DFT results

- amorphous mixed oxide of indium, gallium and zinc in the atomic proportions 2:3:1, O atom (bonded to 2 In, 1 Ga and 1 Zn; 2.57 Å from the defect) at interstitial H (charge -1; as H on metal; nearest metals In at 1.8 Å, Zn at 1.9 Å, Ga at 2.3 Å, In at 2.6 Å and In at 3.5 Å): DFT (r2SCAN) (remark: such values missed their lab check; a learned potential made the glass; usually not the lowest form at this charge; includes a lasting rearrangement of the glass) ¹⁷O NMR quadrupolar coupling parameter C_Q -1.91 MHz, asymmetry parameter η of the electric field gradient tensor 0.86
- amorphous Ga-Zn-O with Ga:Zn = 1:1, O atom (bonded to 1 Ga and 2 Zn; 3.27 Å from the defect) at an O vacancy (charge 0; the missing O was bonded to 2 Ga and 1 Zn; nearest metals Zn at 1.4 Å, Ga at 1.7 Å, Ga at 3.0 Å, Ga at 3.1 Å and Ga at 3.4 Å): HSE06 on r²SCAN geometries (remark: such values missed their lab check; a learned potential made the glass) ¹⁷O NMR quadrupolar coupling parameter C_Q 5.13 MHz
- amorphous mixed oxide of indium, gallium and zinc in the atomic proportions 5:1:3, O atom (bonded to 3 In and 1 Zn; 3.34 Å from the defect) at an O vacancy holding one H (charge -1; as H on metal; the missing O was bonded to 3 In and 1 Zn; nearest metals In at 2.0 Å, In at 2.0 Å, Zn at 2.3 Å, In at 2.5 Å and In at 3.7 Å): HSE06 on r²SCAN geometries (remark: such values missed their lab check; a learned potential made the glass; it may ionize in a larger cell; metals trap two of the electrons, and in HSE06 such forms are almost never as stable as charge +1) ¹⁷O NMR quadrupolar coupling parameter C_Q -3.16 MHz
- amorphous In-Ga-Zn oxide (In:Ga:Zn = 3:1:1), O atom (bonded to 2 In and 1 Ga; 3.91 Å from the defect) at an O vacancy with one H 3.9 Å away (charge -1; as H on metal; the missing O was bonded to 2 In and 1 Zn; the metals nearest to the vacant site are Ga at 1.1 Å, Zn at 1.8 Å, Zn at 2.0 Å, In at 3.3 Å and Zn at 3.4 Å): DFT (r2SCAN) (remark: such values missed their lab check; a learned potential made the glass; it may ionize in a larger cell; metals trap two of the electrons, and in HSE06 such forms are almost never as stable as charge +1) ¹⁷O NMR quadrupolar coupling parameter C_Q 5.46 MHz, asymmetry parameter η of the electric field gradient tensor 0.12
- amorphous In-Zn-O with In:Zn = 5:1, O atom (bonded to 4 In; 3.10 Å from the defect) at an O vacancy (charge 0; the missing O was bonded to 3 In; nearest metals In at 1.6 Å, In at 1.9 Å, In at 2.1 Å, In at 3.6 Å and In at 3.6 Å): HSE06 on r²SCAN geometries (remark: such values missed their lab check; a learned potential made the glass) ¹⁷O NMR quadrupolar coupling parameter C_Q 1.48 MHz
- amorphous Ga-Zn-O with Ga:Zn = 1:5, O atom (bonded to 1 Ga and 3 Zn; 3.14 Å from the defect) at interstitial H (charge -1; as a hydroxyl; nearest metals Ga at 2.4 Å, Zn at 2.4 Å, Zn at 2.8 Å, Zn at 3.0 Å and Zn at 3.1 Å): HSE06 on r²SCAN geometries (remark: such values missed their lab check; a learned potential made the glass; metals trap two of the electrons, and in HSE06 such forms are almost never as stable as charge +1; includes a lasting rearrangement of the glass) ¹⁷O NMR quadrupolar coupling parameter C_Q -0.97 MHz
- amorphous mixed oxide of indium, gallium and zinc in the atomic proportions 5:1:6, O atom (bonded to 1 Ga and 3 Zn at 1.90 to 2.04 Å), non-defective cell, melt-quench realization 5: LAK on r²SCAN geometries (remark: such values missed their lab check; a learned potential made the glass) ¹⁷O NMR quadrupolar coupling parameter C_Q -2.35 MHz
- amorphous mixed oxide of indium, gallium and zinc in the atomic proportions 1:1:2, O atom (bonded to 1 In, 1 Ga and 2 Zn at 1.89 to 2.23 Å), non-defective cell, melt-quench realization 8: LAK on r²SCAN geometries (remark: such values missed their lab check; a learned potential made the glass) ¹⁷O NMR quadrupolar coupling parameter C_Q -1.67 MHz
- amorphous Ga-Zn oxide (Ga:Zn = 1:2), O atom (bonded to 1 Ga and 3 Zn; to 1 Ga and 2 Zn without the defect; 3.91 Å from the defect) at an O vacancy (charge +2; the missing O was bonded to 1 Ga and 2 Zn; nearest metals Zn at 1.9 Å, Ga at 2.2 Å, Zn at 2.6 Å, Ga at 3.2 Å and Ga at 3.9 Å): LAK on r²SCAN geometries (remark: such values missed their lab check; a learned potential made the glass; includes a lasting rearrangement of the glass) ¹⁷O NMR quadrupolar coupling parameter C_Q -2.75 MHz
- amorphous In-Zn-O with In:Zn = 1:2, O atom (bonded to 2 In and 2 Zn; 2.83 Å from the defect) at an O vacancy holding one H (charge +1; as H on metal; the missing O was bonded to 2 In and 1 Zn; nearest metals Zn at 1.8 Å, In at 2.0 Å, In at 2.3 Å, In at 3.2 Å and Zn at 3.5 Å): HSE06 on r²SCAN geometries (remark: such values missed their lab check; a learned potential made the glass) ¹⁷O NMR quadrupolar coupling parameter C_Q 3.48 MHz
- amorphous In-Ga-O with In:Ga = 1:5, O atom (bonded to 3 Ga; 3.66 Å from the defect) at interstitial H (charge -1; as H on metal; nearest metals Ga at 1.6 Å, In at 2.1 Å, Ga at 3.0 Å, Ga at 3.0 Å and Ga at 3.3 Å): HSE06 on r²SCAN geometries (remark: such values missed their lab check; a learned potential made the glass; usually not the lowest form at this charge; the sign means little, as η is near 1) ¹⁷O NMR quadrupolar coupling parameter C_Q 2.72 MHz
- amorphous mixed oxide of indium, gallium and zinc in the atomic proportions 2:1:2, O atom (bonded to 1 In, 1 Ga and 1 Zn; 3.21 Å from the defect) at an O vacancy (charge 0; the missing O was bonded to 1 In, 1 Ga and 1 Zn; nearest metals Ga at 1.6 Å, In at 1.6 Å, Zn at 2.0 Å, In at 3.3 Å and Zn at 3.4 Å): DFT (r2SCAN) (remark: such values missed their lab check; a learned potential made the glass) ¹⁷O NMR quadrupolar coupling parameter C_Q 4.42 MHz, asymmetry parameter η of the electric field gradient tensor 0.10
- amorphous In-Ga oxide (In:Ga = 1:1), O atom (bonded to 2 In and 1 Ga; 3.81 Å from the defect) at interstitial H (charge -1; as H on metal; nearest metals In at 1.8 Å, In at 2.1 Å, In at 3.1 Å, Ga at 3.3 Å and Ga at 3.3 Å): LAK on r²SCAN geometries (remark: such values missed their lab check; a learned potential made the glass; usually not the lowest form at this charge; includes a lasting rearrangement of the glass) ¹⁷O NMR quadrupolar coupling parameter C_Q 5.01 MHz
- amorphous In-Zn-O with In:Zn = 1:5, O atom (bonded to 1 In and 3 Zn at 1.94 to 2.23 Å), non-defective cell, melt-quench realization 3: r²SCAN with semicore states (remark: such values missed their lab check; a learned potential made the glass) ¹⁷O NMR quadrupolar coupling parameter C_Q -2.39 MHz
- amorphous mixed oxide of indium, gallium and zinc in the atomic proportions 1:4:1, O atom (bonded to 1 In, 2 Ga and 1 Zn; 3.71 Å from the defect) at an O vacancy (charge 0; the missing O was bonded to 2 Ga and 1 Zn; nearest metals Ga at 1.6 Å, Zn at 1.7 Å, Ga at 2.2 Å, Ga at 2.6 Å and In at 3.3 Å): DFT (r2SCAN) (remark: such values missed their lab check; a learned potential made the glass; the sign means little, as η is near 1) ¹⁷O NMR quadrupolar coupling parameter C_Q 1.71 MHz, asymmetry parameter η of the electric field gradient tensor 0.94
- amorphous In-Ga-O with In:Ga = 1:2, O atom (neighbours Ga at 1.90 Å (which has 4 O), Ga at 2.02 Å (5 O), In at 2.04 Å (4 O); 3.97 Å from the defect) at an O vacancy (charge +2; the missing O was bonded to 3 Ga; nearest metals Ga at 2.1 Å, Ga at 2.4 Å, Ga at 2.5 Å, In at 3.2 Å and Ga at 3.3 Å): DFT (r2SCAN) (remark: such values missed their lab check; a learned potential made the glass) ¹⁷O NMR quadrupolar coupling parameter C_Q 6.22 MHz, asymmetry parameter η of the electric field gradient tensor 0.19
- amorphous In-Ga-O with In:Ga = 3:1, O atom (bonded to 2 In and 1 Ga; 3.17 Å from the defect) at interstitial H (charge -1; as H on metal; nearest metals In at 1.8 Å, In at 2.1 Å, In at 2.8 Å, In at 2.9 Å and In at 3.5 Å): DFT (r2SCAN) (remark: such values missed their lab check; a learned potential made the glass; usually not the lowest form at this charge) ¹⁷O NMR quadrupolar coupling parameter C_Q 4.91 MHz, asymmetry parameter η of the electric field gradient tensor 0.63
- amorphous mixed oxide of indium, gallium and zinc in the atomic proportions 3:2:1, O atom (bonded to 1 In and 2 Ga; 2.99 Å from the defect) at interstitial H (charge -1; as a hydroxyl; nearest metals Ga at 2.5 Å, In at 2.7 Å, In at 2.9 Å, In at 2.9 Å and In at 3.0 Å): HSE06 on r²SCAN geometries (remark: such values missed their lab check; a learned potential made the glass; it may ionize in a larger cell; metals trap two of the electrons, and in HSE06 such forms are almost never as stable as charge +1; includes a lasting rearrangement of the glass) ¹⁷O NMR quadrupolar coupling parameter C_Q 4.13 MHz
- amorphous In-Zn-O with In:Zn = 2:1, O atom (bonded to 4 In; 3.51 Å from the defect) at an O vacancy holding two H (charge +2; as one H on metal and a hydroxyl; the missing O was bonded to 2 In and 2 Zn; nearest metals Zn at 2.2 Å, In at 2.2 Å, Zn at 2.3 Å, In at 2.6 Å and In at 2.9 Å): LAK on r²SCAN geometries (remark: such values missed their lab check; a learned potential made the glass; includes a lasting rearrangement of the glass) ¹⁷O NMR quadrupolar coupling parameter C_Q 1.74 MHz
- In2O3 (amorphous), O atom (bonded to 3 In; 1.58 Å from the defect) at interstitial H (charge -1; as a hydroxyl; nearest metals In at 2.4 Å, In at 2.5 Å, In at 2.7 Å, In at 2.9 Å and In at 2.9 Å): LAK on r²SCAN geometries (remark: such values missed their lab check; a learned potential made the glass; it may ionize in a larger cell; metals trap two of the electrons, and in HSE06 such forms are almost never as stable as charge +1; includes a lasting rearrangement of the glass) ¹⁷O NMR quadrupolar coupling parameter C_Q 3.52 MHz
- amorphous mixed oxide of indium, gallium and zinc in the atomic proportions 1:2:1, O atom (bonded to 1 In and 2 Ga; 3.02 Å from the defect) at interstitial H (charge -1; as a hydroxyl; nearest metals Ga at 2.4 Å, Zn at 2.6 Å, In at 3.0 Å, Ga at 3.1 Å and Ga at 3.5 Å): HSE06 on r²SCAN geometries (remark: such values missed their lab check; a learned potential made the glass; it may ionize in a larger cell; metals trap two of the electrons, and in HSE06 such forms are almost never as stable as charge +1) ¹⁷O NMR quadrupolar coupling parameter C_Q 4.46 MHz
- Ga2O3 (amorphous), O atom (bonded to 3 Ga at 1.82 to 1.95 Å) (the higher in coupling of 2 such), non-defective cell, melt-quench realization 8: r²SCAN with semicore states (remark: such values missed their lab check; a learned potential made the glass) ¹⁷O NMR quadrupolar coupling parameter C_Q 5.58 MHz
- amorphous In-Zn-O with In:Zn = 1:1, O atom (bonded to 1 In and 3 Zn at 1.93 to 2.19 Å), non-defective cell, melt-quench realization 5: r²SCAN with semicore states (remark: such values missed their lab check; a learned potential made the glass) ¹⁷O NMR quadrupolar coupling parameter C_Q 2.40 MHz
- amorphous In-Ga-Zn oxide (In:Ga:Zn = 4:1:1), O atom (bonded to 2 In and 1 Zn; 3.29 Å from the defect) at an O vacancy (charge 0; the missing O was bonded to 3 In; nearest metals In at 1.7 Å, In at 2.1 Å, In at 2.5 Å, In at 3.1 Å and In at 3.1 Å): DFT (r2SCAN) (remark: such values missed their lab check; a learned potential made the glass; it may ionize in a larger cell) ¹⁷O NMR quadrupolar coupling parameter C_Q 4.36 MHz, asymmetry parameter η of the electric field gradient tensor 0.43
- amorphous In-Zn-O with In:Zn = 1:3, O atom (bonded to 2 In and 1 Zn; 3.26 Å from the defect) at an O vacancy holding one H (charge -1; as H on metal; the missing O was bonded to 3 In and 1 Zn; nearest metals Zn at 1.8 Å, In at 1.9 Å, Zn at 2.0 Å, In at 2.8 Å and In at 3.7 Å): DFT (r2SCAN) (remark: such values missed their lab check; a learned potential made the glass; it may ionize in a larger cell; metals trap two of the electrons, and in HSE06 such forms are almost never as stable as charge +1; includes a lasting rearrangement of the glass; the sign means little, as η is near 1) ¹⁷O NMR quadrupolar coupling parameter C_Q 2.54 MHz, asymmetry parameter η of the electric field gradient tensor 0.97
- amorphous mixed oxide of indium, gallium and zinc in the atomic proportions 1:3:6, O atom (bonded to 2 In and 2 Zn; 2.59 Å from the defect) at an O vacancy holding one H (charge -1; as H on metal; the missing O was bonded to 1 Ga and 3 Zn; nearest metals Ga at 1.8 Å, Zn at 2.0 Å, Zn at 2.0 Å, Zn at 2.6 Å and In at 3.3 Å): LAK on r²SCAN geometries (remark: such values missed their lab check; a learned potential made the glass; it may ionize in a larger cell; metals trap two of the electrons, and in HSE06 such forms are almost never as stable as charge +1; the sign means little, as η is near 1) ¹⁷O NMR quadrupolar coupling parameter C_Q -1.93 MHz
- amorphous mixed oxide of indium, gallium and zinc in the atomic proportions 2:1:1, O atom (bonded to 2 In and 2 Zn; 3.05 Å from the defect) at an O vacancy (charge 0; the missing O was bonded to 3 In and 1 Zn; nearest metals In at 1.8 Å, Zn at 2.1 Å, In at 2.3 Å, In at 2.3 Å and Ga at 3.3 Å): HSE06 on r²SCAN geometries (remark: such values missed their lab check; a learned potential made the glass; the sign means little, as η is near 1) ¹⁷O NMR quadrupolar coupling parameter C_Q -2.37 MHz
- amorphous Ga-Zn-O with Ga:Zn = 5:1, O atom (bonded to 3 Ga at 1.84 to 1.92 Å), non-defective cell, melt-quench realization 4: r²SCAN with semicore states (remark: such values missed their lab check; a learned potential made the glass) ¹⁷O NMR quadrupolar coupling parameter C_Q 6.28 MHz
- amorphous InGaZnO4 of low density (5.53 g/cm³), O atom (bonded to 3 Ga; 3.93 Å from the defect) at an O vacancy holding one H (charge -1; as H on metal; the missing O was bonded to 1 Ga and 2 Zn; nearest metals Zn at 1.2 Å, Zn at 1.8 Å, Ga at 1.9 Å, Zn at 3.3 Å and Ga at 3.8 Å): LAK on r²SCAN geometries (remark: such values missed their lab check; a learned potential made the glass; it may ionize in a larger cell; metals trap two of the electrons, and in HSE06 such forms are almost never as stable as charge +1) ¹⁷O NMR quadrupolar coupling parameter C_Q 3.84 MHz
- amorphous In-Ga-O with In:Ga = 2:1, O atom (bonded to 4 In at 2.11 to 2.52 Å), non-defective cell, melt-quench realization 3: r²SCAN with semicore states (remark: such values missed their lab check; a learned potential made the glass) ¹⁷O NMR quadrupolar coupling parameter C_Q -3.60 MHz
- amorphous mixed oxide of indium, gallium and zinc in the atomic proportions 10:1:1, O atom (bonded to 3 In and 1 Zn; 2.89 Å from the defect) at interstitial H (charge -1; as H on metal; nearest metals In at 1.8 Å, In at 2.8 Å, Zn at 2.9 Å, Ga at 3.2 Å and In at 3.2 Å): DFT (r2SCAN) (remark: such values missed their lab check; a learned potential made the glass; usually not the lowest form at this charge; includes a lasting rearrangement of the glass) ¹⁷O NMR quadrupolar coupling parameter C_Q 1.23 MHz, asymmetry parameter η of the electric field gradient tensor 0.72
- amorphous mixed oxide of indium, gallium and zinc in the atomic proportions 2:1:3, O atom (bonded to 2 In, 1 Ga and 1 Zn; 3.80 Å from the defect) at interstitial H (charge +1; as a hydroxyl; nearest metals In at 2.5 Å, In at 2.7 Å, In at 2.8 Å, Zn at 2.9 Å and Zn at 3.1 Å): DFT (r2SCAN) (remark: such values missed their lab check; a learned potential made the glass) ¹⁷O NMR quadrupolar coupling parameter C_Q -1.52 MHz, asymmetry parameter η of the electric field gradient tensor 0.54